Calculated properties

Q: What does optB88-vdW//rev-vdW-DF2 give for the reaction Ni(tmeda)Cl2* + SiCl3* → Ni(tmeda)Cl* + SiCl4* on Si-terminated NiSi2(111) (tmeda: tetramethylethylenediamine) (remark: this method puts whole depositions too far uphill)?
A: The reaction energy (each species adsorbed separately) is -0.61 eV.

Task: estimate the DD-PBE0 on HSE06 geometries result for C on O's site in MgO (Fm-3m) (charge +3, spin 1/2, about Cs symmetry, nucleus: C with 2 O at 1.43 Å and 4 Mg at 1.97 to 2.40 Å, part of the defect and with the most spin) (remark: this charge is never the stable one).
Answer: isotropic ¹³C hyperfine coupling a 128 MHz, axial ¹³C hyperfine coupling b (A∥ = a + 2b) 77.2 MHz and net spin on the atom (in its Voronoi cell) 0.632 electrons

Q: What does RPBE//rev-vdW-DF2 give for NHNH* → 2 NH* on Ru(10-15) (remark: not checked against measurements)?
A: The reaction energy (each species adsorbed separately) is -1.58 eV.

Q: What does DFT-r2SCAN give for a Zn atom (bonded to 4 O; to 5 O without the defect; 2.53 Å from the defect) at an O vacancy (charge +2; the missing O was bonded to 2 In, 1 Ga and 1 Zn; nearest metals In at 2.1 Å, Ga at 2.2 Å, Zn at 2.5 Å, Zn at 3.6 Å and In at 3.6 Å) in amorphous phase of In-Ga-Zn-O with 1:3:2 cation stoichiometry (remark: such values missed their lab check; a learned potential made the glass)?
A: The quadrupole coupling C_Q of ⁶⁷Zn is 17.5 MHz and the field-gradient asymmetry η is 0.57.